Computed values

| Crystal | Space group | Case | Functional | 4ph share of the scattering rate of heat-carrying phonons (r2SCAN+U, 300 K) [%] | Phonon mean free path at 50% cumulative lattice thermal conductivity at 300 K (BTE, r2SCAN+U) [nm] |
|---|---|---|---|---|---|
| O7 W2 Zr2 | Fd-3m | temperature: 300 | r2SCAN+U | 10 | 33.0 |